| Compound | Space group | Theory | Remark | Energy of mixing from Ta4Nb3 and Ta4V3 in the R-3m structure [meV/atom] |
|---|---|---|---|---|
| monoclinic Ta4NbV2 | P21/m, #11 | WC | doubtful: it includes the strain energy of another functional's geometry | 10.25 |